crystal, symmetry, system, functional, remark, result, observed
Ti4TaCo3, "P4/mmm, #123", -, PBEsol, -, V/N 13.7 Å^3/atom, -
PdGeS4, "P2/m, #10", 2 GPa, vdW-DF-C09, -, lowest optical-branch frequency at the BZ center (negative for an imaginary mode) 117.5 1/cm, -
BaBi2O4, "C2/m, #12", 1.5 GPa, HSE06+D3(BJ), without LO-TO splitting, ω_max(Γ) 687 1/cm, -
Nb2Pt3, I4/mmm, -, r²SCAN, -, B_0 244 GPa, -
HfTi2Te6, "P-31m, #162", -, HISS, -, electronic density of states near the Fermi level (within about 0.2 eV) 0.177 states/eV per atom, -
roquesite (copper indium sulfide), -, -, HSE06, -, "computed direct gap E_g,dir 1.196 eV", "band gap 1.5 eV (tetragonal, direct)"
silicon carbide (SiC), "Imm2, #44", -, r²SCAN, -, length of lattice vector a 3.068 Å; cell length b 5.636 Å; lattice parameter c 5.221 Å; D_calc 2.950 g cm⁻³; mean distance to the closest neighbouring atom 1.753 Å; shortest C nearest-neighbour distance 1.627 Å, "SiC (moissanite (hexagonal), P63mc): density 3.2 g/cm³"
niobium pentoxide (Nb2O5), "C2/m, #12", +3% strain applied along the [001] axis, HSE06, -, computed E_g 4.04 eV, unstrained Nb2O5 (phase not stated): band gap 3.4 eV (approximate)
Ba2La4SO7, "R3m, #160", -, r2SCAN+D4, doubtful: it includes the strain energy of another functional's geometry, energy relative to the composition-weighted average of BaLa2O4 and BaLa2S4 in their Fd-3m forms 22.48 meV per atom, -
strontium hexafluoroplumbate (SrPbF6), "R-3, #148", "[1-100], [11-20] shear strain component = +2.25%", PBEsol, -, "computed direct gap E_g,dir 3.848 eV", -
Pb2GeSSe5, P3m1, -, r²SCAN, -, electronic density of states near the Fermi level (within about 0.2 eV) 0.469 states/eV per atom, -
YAlF6, "Fm-3m, #225", "(001) biaxial strain, ε = +1.5%", HISS, -, V/N 16.1 Å^3/atom, -
SbInTe2, R-3m, -, r²SCAN, -, elastic stiffness coefficient c44 39.23 GPa; polycrystalline Poisson's ratio ν (Hill average) 0.232; v_L (polycrystal) 3.242 km s⁻¹; transverse wave speed c_T in a polycrystalline solid 1.915 km s⁻¹; Debye temperature from elastic wave velocities 198.8 K, -
NiAu2Sn2, "P-6m2, #187", -, HSE12, -, computed E_g 0.00 eV, -
TaVRh2, "P4/mmm, #123", -, AM05, -, V/N 14.3 Å^3/atom, -
GeSiN2O, "Cm, #8", -, r²SCAN, -, length of lattice vector a 10.18 Å; cell length b 2.979 Å; lattice parameter c 4.774 Å; D_calc 3.741 g cm⁻³; mean distance to the closest neighbouring atom 1.697 Å; lattice angle β of the conventional cell 117.4 °, -
SrCo2In2, "I4/mmm, #139", -, r²SCAN, without LO-TO splitting, ω_max(Γ) 294 1/cm, -
Ga2Al4P3As3, "P3m1, #156", -, PBEsol, -, B_0 78 GPa, -
Pb2CdSn2S5, "R-3m, #166", "(0001) biaxial strain, ε = +0.75%", WC, -, V/N 24.3 Å^3/atom, -
InGa3Te3S, P3m1, at 2 GPa, MACE-MPA-0+D3(BJ) (machine-learned potential), -, V/N 27.4 Å^3/atom, -
Cs2PtS2, "Immm, #71", -, HSE12s+SOC, -, lowest optical-branch frequency at the BZ center (negative for an imaginary mode) 44.12 1/cm, -
Ba2AlInO5, Fmm2, -, PBEsol+D3, -, directional harmonic mean hole mass ⟨1/m_h*⟩⁻¹ 2.323 m_e, -
CsKScBiS4, "P2/m, #10", -, r2SCAN+D3(BJ), -, conduction-band effective mass 0.77 m_e, -
MnZn3Se4, "P-43m, #215", -, revTPSS, -, computed E_g 1.20 eV, -